DFT results

* perovskite cell of 8 BaZrO<sub>3</sub> units with 2 of its zirconium atoms replaced by tin, 1 SQS cell, unstressed, sp. gr. P4/mmm, a<sub>pc</sub> ≤ b<sub>pc</sub> ≤ c<sub>pc</sub>: PBEsol on r2SCAN+rVV10 geometries (remark: this method missed its lab check; its symmetry isn't settled) electronic dielectric constant along a 4.84, ion-clamped dielectric constant along b 4.84, cc component of the high-frequency dielectric tensor ε<sub>∞</sub> 4.83
* anatase TiO2 with 1 Ga for Ti and 1 V for Ti in 16 formula units, lowest arrangement found, stress-free, space group P1, the ideal anatase cell's axes a ≤ b: PBEsol on r2SCAN+rVV10 geometries (remark: this method missed its lab check) electronic dielectric constant along a 6.82, ion-clamped dielectric constant along b 6.66, cc component of the high-frequency dielectric tensor ε<sub>∞</sub> 6.31
* Ca/Hf co-doped BaTiO<sub>3</sub> perovskite (2 Ca replacing Ba and 2 Hf replacing Ti per 8 f.u.), monoclinic Cm, one special quasirandom structure, stress-free, pseudocubic axes a ≤ b ≤ c: PBEsol on r2SCAN+rVV10 geometries (remark: this method missed its lab check) electronic dielectric constant along a 5.53, ion-clamped dielectric constant along b 5.53, cc component of the high-frequency dielectric tensor ε<sub>∞</sub> 5.15
* perovskite cell of 8 KTaO<sub>3</sub> units with 2 of its tantalum atoms replaced by niobium, monoclinic Cm, one special quasirandom structure, stress-free, pseudocubic axes a ≤ b ≤ c: PBEsol on r2SCAN+rVV10 geometries (remark: this method missed its lab check) electronic dielectric constant along a 5.60, ion-clamped dielectric constant along b 5.60, cc component of the high-frequency dielectric tensor ε<sub>∞</sub> 5.49
* Y/Al co-doped BaTiO<sub>3</sub> perovskite (2 Y replacing Ba and 2 Al replacing Ti per 8 f.u.), monoclinic Cm, one special quasirandom structure, stress-free, pseudocubic axes a ≤ b ≤ c: DFT (PBEsol) (remark: the same calculation in PBEsol on the r2SCAN+rVV10 structure missed its lab check; its symmetry isn't settled) electronic dielectric constant along a 5.75, ion-clamped dielectric constant along b 5.75, cc component of the high-frequency dielectric tensor ε<sub>∞</sub> 5.45
* rutile TiO<sub>2</sub> supercell (16 formula units) with 1 In and 1 V substituting for Ti atoms, most stable ordering identified (Cm), optimized at zero stress, undistorted rutile axes labeled so that a ≤ b: DFT (PBEsol) (remark: the same calculation in PBEsol on the r2SCAN+rVV10 structure missed its lab check) electronic dielectric constant along a 7.00, ion-clamped dielectric constant along b 7.00, cc component of the high-frequency dielectric tensor ε<sub>∞</sub> 8.16
* perovskite phase of NaTaO<sub>3</sub>, (001) epilayer, +2% equibiaxial strain, Cm symmetry, pseudocubic axes chosen so that a ≤ b: DFT (PBEsol) (remark: the same calculation in PBEsol on the r2SCAN+rVV10 structure missed its lab check) electronic dielectric constant along a 5.08, ion-clamped dielectric constant along b 5.21, cc component of the high-frequency dielectric tensor ε<sub>∞</sub> 5.19
* SrTiO<sub>3</sub>–SrHfO<sub>3</sub> perovskite superlattice with (110) orientation, P21 structure at zero stress, 1 + 3 cation planes per period, a ≤ b (pseudocubic): DFT-LDA (remark: the same calculation in PBEsol on the r2SCAN+rVV10 structure missed its lab check) electronic dielectric constant along a 4.78, ion-clamped dielectric constant along b 4.78, cc component of the high-frequency dielectric tensor ε<sub>∞</sub> 4.64
* perovskite phase of PbTiO<sub>3</sub>, (111) film at -2% biaxial strain, space group Cm, pseudocubic axes a ≤ b ≤ c: DFT-LDA (remark: the same calculation in PBEsol on the r2SCAN+rVV10 structure missed its lab check; functionals give different space groups; one mode may be slightly unstable) electronic dielectric constant along a 7.80, ion-clamped dielectric constant along b 7.80, cc component of the high-frequency dielectric tensor ε<sub>∞</sub> 7.75
* rock-salt CaO with 8 Ba for Ca in 16 formula units, one quasi-random cell, stress-free, space group P1, pseudocubic axes a ≤ b ≤ c: PBEsol on r2SCAN+rVV10 geometries (remark: this method missed its lab check) electronic dielectric constant along a 4.22, ion-clamped dielectric constant along b 4.24, cc component of the high-frequency dielectric tensor ε<sub>∞</sub> 4.21